Calculated properties

Task: estimate the MVS result for K2HgSiTe4 (I-42m) (+1.5% uniaxial strain along [001]) (remark: doubtful).
Answer: directionally averaged hole effective mass (harmonic mean) 0.790 m_0